We ran MACE-MPA-0 (machine-learned potential) on a (100)-oriented AgCa$_2$ surface in No. 139 (3.7 Å thin film) and found that its surface energy γ is 0.57 J m-2.

We ran DFT (PBEsol) on CsK3Na4Se2Te2 in I4mm and found that its mass density is 3.229 g/cm³, its mean nearest-neighbor separation is 3.155 angstrom, its a-axis length is 6.927 angstrom, its c-axis lattice parameter is 16.19 angstrom, its mean K–neighbor distance (9 nearest neighbors) is 3.678 angstrom and its mean Cs–neighbor distance (9 nearest neighbors) is 3.632 angstrom.

When the neutral V$_{\mathrm{Sc}}$ defect in HfScN$_2$ in No. 166 (cell size N$_{atoms}$ = 28) is calculated with r2SCAN meta-GGA, the average outward movement of the atoms coordinating the defect site is 0.118 angstrom and the maximum displacement of a host atom from its unrelaxed position is 0.118 angstrom.

When Zr6AlCrO2 in Amm2 is calculated with HSE12s, the N(E) within ~0.4 eV of E$_F$ is 0.549 states/eV per atom and the enthalpy of mixing ΔH$_{mix}$ from the Cmcm end members Zr$_3$AlO and Zr$_3$CrO is 9.755 meV atom⁻¹.